First-principles data

crystal, symmetry, system, theory, result
tetragonal perovskite Cl3CsSr, -, -, r2SCAN+rVV10, incompressibility 24 GPa
AgAuIn2Se4, I-42m, -, r2SCAN+rVV10, g(EF) 0.007 per eV per atom
monoclinic Ag2Al3Au5, C2/c, -, r2SCAN meta-GGA, main component Vzz of the EFG tensor at Ag 3.52 ×10²¹ V/m²; EFG asymmetry parameter η at the Ag site 0.69
Mo3Mn, Pm-3n, -, r2SCAN meta-GGA, shear modulus 110 GPa; elastic modulus 284 GPa; Poisson's ratio σ 0.29; calculated density 9.49 g/cm^3; bulk modulus 224 GPa; universal elastic anisotropy index 0.73
BaCa3S4, P63/mmc, -, r2SCAN + spin-orbit coupling, spin-orbit-induced spin splitting in the valence band 0.00 meV; valence-band spin-splitting strength αv 0.00 eV Å; SOC-induced conduction-band spin splitting 0.00 meV; coefficient α of the linear-in-k spin splitting in the conduction band 0.00 eV Å
Pd8Sb2Se, C2/m, 121Sb Mössbauer spectrum, r2SCAN meta-GGA, Sb Mössbauer shift δ (w.r.t. InSb) 1.81 mm/s; eQV_zz(Sb) -1.54 mm/s; main component Vzz of the EFG tensor at Sb 3.50 ×10²¹ V/m²; EFG asymmetry parameter η at the Sb site 0.33
C18H10Br2N2O4, P21/c, -, r2SCAN+rVV10, shortest H–O distance 1.02 Å; shortest C–H distance 1.08 Å; shortest C–O distance 1.23 Å; shortest C–N distance 1.34 Å; shortest C–C bond length 1.36 Å; shortest C–Br distance 1.88 Å
tetragonal CuLaY2, P4mm, -, r2SCAN meta-GGA, La local moment 0.08 Bohr magnetons
Y3Ta2N6, I4/mmm, -, r2SCAN meta-GGA, real part of the dielectric constant at a wavelength of 633 nm 6.2; ε2 at 633 nm 1.8
orthorhombic Ga8Ni3Rh2, Cmmm, -, r2SCAN meta-GGA, Bader volume averaged over Ni sites 13.3 Å³; Bader volume averaged over Rh sites 19.2 Å³; Bader volume averaged over Ga sites 14.1 Å³
tetragonal Al2Cu5Ni, P4/mmm, -, r2SCAN meta-GGA, Ni-3d N(EF) per eV per Ni atom 0.54; Cu-3d N(EF) per eV per Cu atom 0.10; Al-3p N(EF) per eV per Al atom 0.39
tetragonal La2MgPd4Si3, P-4m2, -, r2SCAN meta-GGA, absolute value of the nuclear quadrupole coupling constant of magnesium 6.50 MHz; highest zero-field quadrupole resonance frequency of the Mg nuclei 1.95 MHz